Q: What does HISS give for a Bi dopant on a Si site (Bi_Si) in beta-Si₃N₄ (net spin 0 μB at charge +1 and 1 μB at charge 0) (remark: one charge is never the lowest (negative U); such barriers missed their lab check, and real ones can be far lower)?
A: The Eb,n (classical, CC diagram, q = +1 before capture) is 2.36 eV, the electron capture barrier from Marcus theory (initial charge state +1) is 2.12 eV, the classical hole capture barrier at charge 0 from the configuration coordinate diagram is 0.98 eV and the Marcus barrier for hole capture in charge state 0 is 0.78 eV.